Computed values

r2SCAN meta-GGA run on tetragonal bismuthyl iodide (space group P4/nmm) finished: hole mass in the heaviest direction = 7.19 mₑ, holes' distance to the next band at their edge = 0.21 eV, electrons' least distance to the next band, among the states near their edge = 0.63 eV, holes' least distance to the next band, among the states near their edge = 0.00 eV
VASP (PBE) run on 30 nm of Ga-doped Ge (1×10²⁰ cm⁻³) on As-doped Ge (1×10¹⁶ cm⁻³) annealed at 750 °C for 3 s finished: active dopant at the surface = 9.99 10¹⁹ cm⁻³
r2SCAN meta-GGA run on AcNpO4 (actinium neptunium oxide) (space group C2/m) finished: largest atomic moment = 1.83 μB
r2SCAN+rVV10 run on Sr3SbBO3 (space group P6_3/mmc) finished: energy of formation = -2.62 eV per atom
r2SCAN meta-GGA run on intermetallic La3Mg3Ni2Zn (space group P-62m), (10-11) face, nonmagnetic calculation finished: surface energy = 0.99 J/m²
r2SCAN meta-GGA run on Hf3Mo2C4 (hafnium molybdenum carbide) (space group C2/m) finished: energy of formation = -0.72 eV per atom
HSE (25% exact exchange in Si, 33% in Ge) defect energies in mass action run on Si, doped with 10^19.88 cm⁻³ B, grown at 900 °C with 10^−2.5 bar of hydrogen, annealed at 400 °C finished: log10 of the holes per cm³ = 19.88, supersaturation = 0.394 eV
PET-MAD run on Mg2NiBeSi2 (magnesium nickel beryllium silicide) (space group Pmn2_1), (011) face finished: adsorption energy of whole H2 by a learned potential, which relaxed the structures = -0.08 eV
r2SCAN meta-GGA run on K4NO4(NO3) (space group Cm) finished: volume = 15.4 Å³ per atom
r2SCAN meta-GGA run on Pd8Zn2P (palladium zinc phosphide) (space group P4/mmm) finished: net moment = 0.00 μB per atom
r2SCAN meta-GGA run on C15 LaRu2, (111) face finished: surface energy = 1.28 J/m²
r2SCAN meta-GGA run on LaRu2P (space group Cmcm) finished: density = 8.46 g/cm³, energy above competing phases = 86 meV/atom, states at Fermi level = 0.45 per eV per atom